r2SCAN meta-GGA run on amorphous InGaZnO4 (cooled at 3 K/ps), O atom (bonded to 2 In and 1 Zn; 1.79 Å from the defect) at interstitial H (charge +1; as a hydroxyl; nearest metals Ga at 2.3 Å, Ga at 2.6 Å, In at 2.8 Å, In at 3.1 Å and In at 3.1 Å) (remark: such values missed their lab check; a learned potential made the glass) finished: ¹⁷O quadrupole coupling constant (C_Q) = 2.79 MHz, electric-field-gradient (EFG) asymmetry η = 0.24
LAK on r²SCAN geometries run on a-In-Ga-O (cation ratio In:Ga = 3:1), O atom (bonded to 2 In and 1 Ga; 3.54 Å from the defect) at interstitial H (charge -1; as a hydroxyl; nearest metals Ga at 2.4 Å, Ga at 2.5 Å, In at 2.7 Å, Ga at 2.8 Å and In at 3.0 Å) (remark: such values missed their lab check; a learned potential made the glass; it may ionize in a larger cell; metals trap two of the electrons, and in HSE06 such forms are almost never as stable as charge +1; includes a lasting rearrangement of the glass) finished: ¹⁷O quadrupole coupling constant (C_Q) = 4.72 MHz
r²SCAN with semicore states run on amorphous Ga2O3, O atom (bonded to 3 Ga at 1.84 to 1.95 Å), pristine, quenched model 1 (remark: such values missed their lab check; a learned potential made the glass) finished: ¹⁷O quadrupole coupling constant (C_Q) = 5.61 MHz
LAK on r²SCAN geometries run on a-Ga-Zn-O (cation ratio Ga:Zn = 5:1), O atom (bonded to 2 Ga and 1 Zn; 2.46 Å from the defect) at interstitial H (charge -1; as H on metal; nearest metals Ga at 1.7 Å, Ga at 2.0 Å, Ga at 2.5 Å, Zn at 2.9 Å and Ga at 3.1 Å) (remark: such values missed their lab check; a learned potential made the glass; usually not the lowest form at this charge) finished: ¹⁷O quadrupole coupling constant (C_Q) = 5.54 MHz
LAK on r²SCAN geometries run on non-crystalline In–Ga–Zn oxide with [In]:[Ga]:[Zn] = 1:2:1, O atom (of a hydroxyl; neighbours Ga at 1.89 Å (which has 4 O), Ga at 2.19 Å (5 O); H at 0.999 Å; 1.0 Å from the defect) at an O vacancy holding two H (charge +2; as one H on metal and a hydroxyl; the missing O was bonded to 1 In, 2 Ga and 1 Zn; nearest metals Ga at 1.7 Å, Ga at 2.2 Å, In at 2.4 Å, Zn at 2.5 Å and Zn at 3.6 Å) (remark: such values missed their lab check; a learned potential made the glass) finished: ¹⁷O quadrupole coupling constant (C_Q) = 5.32 MHz, electric-field-gradient (EFG) asymmetry η = 0.58
r2SCAN meta-GGA run on amorphous In-Zn oxide (In:Zn = 1:1), O atom (bonded to 3 In and 1 Zn; to 2 In and 1 Zn without the defect; 3.67 Å from the defect) at an O vacancy holding two H (charge +2; as one H on metal and a hydroxyl; the missing O was bonded to 4 In; nearest metals In at 2.0 Å, In at 2.1 Å, In at 2.4 Å, In at 2.6 Å and In at 3.5 Å) (remark: such values missed their lab check; a learned potential made the glass) finished: ¹⁷O quadrupole coupling constant (C_Q) = 2.67 MHz, electric-field-gradient (EFG) asymmetry η = 0.23
LAK on r²SCAN geometries run on non-crystalline In–Ga–Zn oxide with [In]:[Ga]:[Zn] = 2:1:1, O atom (bonded to 2 In and 2 Ga at 1.92 to 2.29 Å), pristine, quenched model 7 (remark: such values missed their lab check; a learned potential made the glass) finished: ¹⁷O quadrupole coupling constant (C_Q) = 2.01 MHz
LAK on r²SCAN geometries run on non-crystalline In–Ga–Zn oxide with [In]:[Ga]:[Zn] = 3:1:1, O atom (bonded to 1 In and 2 Ga; 3.30 Å from the defect) at an O vacancy (charge 0; the missing O was bonded to 3 In and 1 Ga; nearest metals Ga at 1.6 Å, In at 1.8 Å, In at 2.4 Å, In at 2.7 Å and In at 3.4 Å) (remark: such values missed their lab check; a learned potential made the glass) finished: ¹⁷O quadrupole coupling constant (C_Q) = 5.20 MHz
r2SCAN meta-GGA run on amorphous In-Ga-Zn oxide (In:Ga:Zn = 1:1:2), O atom (bonded to 2 Ga and 1 Zn; 3.19 Å from the defect) at interstitial H (charge -1; as a hydroxyl; nearest metals Ga at 2.5 Å, In at 2.7 Å, Ga at 2.8 Å, In at 3.0 Å and Zn at 3.1 Å) (remark: such values missed their lab check; a learned potential made the glass; the structure isn't a minimum in HSE06; metals trap two of the electrons, and in HSE06 such forms are almost never as stable as charge +1; includes a lasting rearrangement of the glass) finished: ¹⁷O quadrupole coupling constant (C_Q) = 6.07 MHz, electric-field-gradient (EFG) asymmetry η = 0.36
r2SCAN meta-GGA run on non-crystalline In–Ga–Zn oxide with [In]:[Ga]:[Zn] = 1:3:2, O atom (bonded to 3 Ga; 3.74 Å from the defect) at interstitial H (charge -1; as a hydroxyl; nearest metals Ga at 2.4 Å, Zn at 2.6 Å, In at 3.0 Å, Ga at 3.1 Å and Zn at 3.3 Å) (remark: such values missed their lab check; a learned potential made the glass; metals trap two of the electrons, and in HSE06 such forms are almost never as stable as charge +1; includes a lasting rearrangement of the glass) finished: ¹⁷O quadrupole coupling constant (C_Q) = 5.37 MHz, electric-field-gradient (EFG) asymmetry η = 0.13
HSE06 on r²SCAN geometries run on non-crystalline In–Ga–Zn oxide with [In]:[Ga]:[Zn] = 1:3:6, O atom (bonded to 2 Ga and 1 Zn at 1.84 to 1.97 Å), pristine, quenched model 3 (remark: such values missed their lab check; a learned potential made the glass) finished: ¹⁷O quadrupole coupling constant (C_Q) = 5.50 MHz
HSE06 on r²SCAN geometries run on non-crystalline In–Ga–Zn oxide with [In]:[Ga]:[Zn] = 3:2:1, O atom (bonded to 2 In and 2 Ga; 2.43 Å from the defect) at interstitial H (charge -1; as H on metal; nearest metals In at 1.9 Å, In at 1.9 Å, Zn at 2.7 Å, In at 3.2 Å and In at 3.3 Å) (remark: such values missed their lab check; a learned potential made the glass; usually not the lowest form at this charge) finished: ¹⁷O quadrupole coupling constant (C_Q) = 4.02 MHz